r2SCAN on HSE06 geometries gives the V_N-C_N complex in β-Si3N4 (charge +1, spin 1/2, on the N site with 3 Si at a mean 1.74 Å and the N site with 3 Si at a mean 1.74 Å, about C1 symmetry, nucleus: N with 3 Si at 1.72 to 1.74 Å, 2.8 Å from the atom with the most spin) (remark: this charge is never the stable one) a ¹⁴N nuclear quadrupole coupling constant of -2.03 MHz and an atomic spin population (Voronoi partitioning) of 0.029 electrons.